Simulation summary

When the N–vacancy complex (N_i–V_Mo) in Al8Mo3 (C2/m, no. 12) (Mo vacancy, Wyckoff position 4i, unit cell with β = 101°) is calculated with PBEsol (remark: not checked against measurements), the formation energy relative to the most stable N site in the extreme Al-rich limit, where a native defect has zero formation energy is 0.00 eV, the formation energy relative to the most stable N site in the extreme Mo-rich limit, where a native defect has zero formation energy is 2.39 eV and the defect formation energy relative to the lowest-energy N site, with chemical potentials halfway between their extremes is 1.17 eV.
When the N–vacancy complex (N_i–V_Zr) in Al3Zr (I4/mmm, no. 139) (Al3Zr-type structure) is calculated with PBEsol (remark: not checked against measurements), the formation energy relative to the most stable N site in the extreme Al-rich limit, where a native defect has zero formation energy is 0.00 eV, the formation energy relative to the most stable N site in the extreme Zr-rich limit, where a native defect has zero formation energy is 2.02 eV and the defect formation energy relative to the lowest-energy N site, with chemical potentials halfway between their extremes is 0.72 eV.
We ran RPBE on interstitial N next to a vacancy of Al in Al3Y (P63/mmc) (in a hole beside the vacant site) (remark: not checked against measurements) and found that its formation energy relative to the most stable N site in the extreme Al-rich limit, where a native defect has zero formation energy is 1.69 eV, its formation energy relative to the most stable N site in the extreme Y-rich limit, where a native defect has zero formation energy is 0.66 eV and its defect formation energy relative to the lowest-energy N site, with chemical potentials halfway between their extremes is 1.18 eV.
When interstitial N next to a vacancy of Al in Al3Hf (I4/mmm) (vacancy on the 4d Al site, in a hole beside the vacant site, D022 structure) is calculated with RPBE (remark: not checked against measurements), the formation energy relative to the most stable N site in the extreme Al-rich limit, where a native defect has zero formation energy is 1.81 eV, the formation energy relative to the most stable N site in the extreme Hf-rich limit, where a native defect has zero formation energy is 1.09 eV and the defect formation energy relative to the lowest-energy N site, with chemical potentials halfway between their extremes is 1.45 eV.
We ran RPBE on the N–vacancy complex (N_i–V_Al) in Al2Sc (Fd-3m, no. 227) (remark: not checked against measurements) and found that its formation energy relative to the most stable N site in the extreme Al-rich limit, where a native defect has zero formation energy is 1.50 eV, its formation energy relative to the most stable N site in the extreme Sc-rich limit, where a native defect has zero formation energy is 0.57 eV and its defect formation energy relative to the lowest-energy N site, with chemical potentials halfway between their extremes is 1.04 eV.
We ran PBEsol on the N–vacancy complex (N_i–V_Rh) in Rh2Si (Pnma, no. 62) (V_Rh on 4c, nearest neighbor of the site Si at 2.47 Å) (remark: not checked against measurements) and found that its formation energy relative to the most stable N site in the extreme Rh-rich limit, where a native defect has zero formation energy is 2.02 eV, its formation energy relative to the most stable N site in the extreme Si-rich limit, where a native defect has zero formation energy is 0.00 eV and its defect formation energy relative to the lowest-energy N site, with chemical potentials halfway between their extremes is 0.21 eV.
When N in an interstitial position (N_i) in PtAl2 (Fm-3m, no. 225) (with one platinum atom dislodged from its original site) is calculated with r2SCAN (remark: not checked against measurements; a lower pair with a displaced host atom isn't counted), the formation energy relative to the most stable N site in the extreme Pt-rich limit, where a native defect has zero formation energy is 0.00 eV, the formation energy relative to the most stable N site in the extreme Al-rich limit, where a native defect has zero formation energy is 1.12 eV and the defect formation energy relative to the lowest-energy N site, with chemical potentials halfway between their extremes is 0.38 eV.